compound, space group, system, theory, remark, result
anatase TiO₂, No. 141, "vanadium on the titanium site, defect charge +2, electron spin 1/2, point symmetry ~C1", PBEsol on HSE06 geometries, "a lower, rearranged state exists", sum of O atomic spin populations 1.07 electrons; sum of Ti atomic spin populations -0.05 electrons; sum of V atomic spin populations -0.02 electrons
cubic Y2O3, Ia-3, "Si on Y's site next to Zr on Y's site, charge +1, spin 1/2, on the Y site with 6 O at a mean 2.28 Å and the Y site with 6 O at a mean 2.28 Å, about C1 symmetry", HSE06, this charge is never the stable one, sum of O atomic spin populations 0.34 electrons; sum of Si atomic spin populations 0.01 electrons; sum of Y atomic spin populations 0.20 electrons; sum of Zr atomic spin populations 0.45 electrons
monoclinic ZrO₂, -, "technetium on the zirconium site, defect charge 0, electron spin 3/2, point symmetry ~C1", PBEsol on HSE06 geometries, -, sum of O atomic spin populations 0.64 electrons; sum of Tc atomic spin populations 2.26 electrons; sum of Zr atomic spin populations 0.10 electrons
tetragonal TiSrO₃, No. 140, "osmium on the titanium site, Q = 0, S = 1, ~C1", DD-PBE0 on HSE06 geometries, some of the distortion may be the host's own, sum of O atomic spin populations 0.61 electrons; sum of Os atomic spin populations 1.33 electrons; sum of Sr atomic spin populations 0.01 electrons; sum of Ti atomic spin populations 0.05 electrons
rutile SnO₂, -, "technetium on the tin site, charge 0, spin 3/2, about D2h symmetry", PBEsol on HSE06 geometries, -, sum of O atomic spin populations 0.67 electrons; sum of Sn atomic spin populations 0.07 electrons; sum of Tc atomic spin populations 2.26 electrons
wurtzite ZnO, -, "palladium on the zinc site, charge state 0, S = 1, approximately Cs symmetry", r2SCAN on HSE06 geometries, -, sum of O atomic spin populations 0.63 electrons; sum of Pd atomic spin populations 1.32 electrons; sum of Zn atomic spin populations 0.05 electrons
α-quartz SiO2, P3221, "Tc on Si's site, charge 0, spin 1/2, about C2 symmetry", DD-PBE0 on HSE06 geometries, the ground state is unsure, sum of O atomic spin populations 0.20 electrons; sum of Si atomic spin populations 0.02 electrons; sum of Tc atomic spin populations 0.78 electrons